Calculated properties

Compound  Symmetry  Case  lab value  Theory  Result
2H-WS2  -  sheared by +4.5% between the [0001] and [1-100] axes  unstrained WS2 (P63/mmc): smallest direct gap = 2.0 eV (300 K, A exciton transition energy, exciton binding not added)  HSE06+D3  calculated smallest direct gap 2.322 eV; energy relative to the unstrained cell 1.258 meV/atom; shear stress 0.451 GPa
AgCa2LiF6  R3  -  -  HSE06  calculated smallest direct gap 5.319 eV
KNaYScS4  P2/m  -  -  HSE06  calculated smallest direct gap 3.014 eV
Zr2HfSiO8  I-42m  -  -  HSE06  calculated smallest direct gap 6.206 eV
InZn2AgO4  I-42m  -1% uniaxial deformation along [110]  -  r2SCANh  calculated smallest direct gap 0.888 eV; energy relative to the unstrained cell 0.340 meV/atom; uniaxial stress, positive in tension -0.792 GPa
CaZn3O4  P-43m  -  -  r2SCANh  calculated smallest direct gap 2.796 eV
Al2CaB2O7  R32  pressurized to 4 GPa  -  PBEsol  calculated smallest direct gap 4.923 eV
stannite-type ZnCu2GeTe4  -  -3% uniaxial deformation along [110]  -  HISS  calculated smallest direct gap 0.841 eV; energy relative to the unstrained cell 5.945 meV/atom; uniaxial stress, positive in tension -2.410 GPa
MgSe  R3m  +2% uniaxial deformation along [1-100]  unstrained MgSe (zincblende, F-43m): band gap = 4.0 eV  HISS  calculated smallest direct gap 4.018 eV
Ge4SSeTe2  Pm  -  -  HSE06  calculated smallest direct gap 1.224 eV
ZnMg5O6  R32  biaxial ε∥ = +1%, (0001) plane  -  M06-SX  calculated smallest direct gap 4.708 eV
ZnPbSe2  Pmn21  -  -  HSE06  calculated smallest direct gap 2.268 eV; hole mass (harmonic mean over directions) 0.669 m_e